Simulation summary

r2SCAN meta-GGA run on LaRh3Ga2 (P6/mmm) finished: occupation n_4s per Ga atom = 1.1, gallium 4s band centre (filled states only, Fermi level at zero) = -7.02 eV, occupation n_4p per Ga atom = 2.0, gallium 4p band centre (filled states only, Fermi level at zero) = -3.23 eV
r2SCAN+rVV10 run on RbAgSbCl6 (P312) finished: occupation n_4p per Rb atom = 6.0, band center ε_4p − E_VBM of occupied Rb states = -9.84 eV, occupation n_4d per Ag atom = 9.9, band center ε_4d − E_VBM of occupied Ag states = -1.79 eV, occupation n_5s per Sb atom = 1.7, band center ε_5s − E_VBM of occupied Sb states = -8.83 eV